DFT results

Task: estimate the HSE06+D3 result for HfSn$_3$S$_6$Se$_2$ (P3m1, trigonal) (biaxial ε$_∥$ = +1.5%, (10$\bar{1}$0) plane).
Answer: calculated smallest direct gap 1.738 eV, energy relative to the unstrained cell 2.564 meV/atom and mean in-plane stress, positive in tension 1.040 GPa